First-principles data

| compound | case | functional | a-axis lattice thermal conductivity [W/mK] | κ_ph ∥ b [W/mK] | κ_lat (c axis) [W/mK] |
|---|---|---|---|---|---|
| NASICON-type lithium iron(III) phosphate | at T = 600 K | r2SCAN+U | 1.9 | 1.9 | 1.8 |